Computed values

α-V2O5 (Pmmn) by r²SCAN+rVV10 -> net spin moment 0.00 μB per atom
orthorhombic TlCu2SbS4 (Ama2), temperature: 300 by Boltzmann equation in PET-MAD, on a structure that the potential relaxed and DFT didn't -> average κL at room temperature (MLIP, BTE) 0.65 W m-1 K-1, lattice thermal conductivity along the most conductive direction at room temperature from the Boltzmann transport equation with a machine-learned potential 0.76 W m-1 K-1, lowest directional lattice thermal conductivity at room temperature from the Boltzmann transport equation with a machine-learning interatomic potential 0.59 W m-1 K-1, lattice thermal conductivity anisotropy ratio κ_max/κ_min at room temperature (BTE, machine-learned potential) 1.29, average isotopically pure lattice thermal conductivity at room temperature (BTE, machine-learning potential) 0.65 W m-1 K-1, average phonon linewidth as a percentage of frequency at room temperature from a BTE calculation with a machine learning potential (MLP) 6.32 %
rhombohedral GaS (R3m) by HSE06+D3 -> formation enthalpy -0.77 eV per atom; vs observed: GaS (P63/mmc): formation enthalpy = -1.02 eV/atom
BaYAlTiO6 (Cm), (20-1) surface by r2SCAN -> surface energy γ 1.27 J m-2
Ag3AuGa4Te8 (P-4) by r²SCAN+rVV10 -> B0 51 GPa
trigonal BeB38As38Te (P3) by HSE06 -> calculated VBM–CBM gap 1.77 eV
KTlIn2TeSe3 (P21), temperature: 600, bands: hse06, carriers: electrons, doping: 19 by r²SCAN's bands fitted to HSE06's (with spin-orbit coupling) -> Eg used (HSE06+SOC) 2.27 eV
tetragonal HfZnAl2 (P4/mmm) by r²SCAN, from the Fermi surface -> mean plasma energy ħω_p 5.86 eV
hexagonal Ta3Te4 (P6_3/m) by r²SCAN+rVV10 -> theoretical density 9.73 g cm⁻³, E_hull (compound itself excluded from the hull) 54 meV/atom, atomisation energy per atom 5.35 eV per atom, density of states at the Fermi level 0.41 per eV per atom
tetragonal CuAlSi2As4 (I-4) by r2SCAN -> cell volume per atom 21.1 A^3/atom
SbAsO4 (P21/m) by HSE06 -> calculated VBM–CBM gap 4.71 eV
cubic Ba3HgAl2O5Te (P2_13), temperature: 300 by Boltzmann equation in r²SCAN -> Tr(κL)/3 at room temperature from DFT (r2SCAN) and the Boltzmann transport equation 1.16 W m-1 K-1, lowest principal lattice thermal conductivity at room temperature from the phonon Boltzmann equation with r2SCAN force constants 1.16 W m-1 K-1, max/min LTC anisotropy at room temperature (DFT-r2SCAN + BTE) 1.00, average frequency-normalised phonon broadening at room temperature at the r2SCAN level 2.0 %, relative coherence contribution to the lattice thermal conductivity at room temperature (BTE, r2SCAN) 24.00 %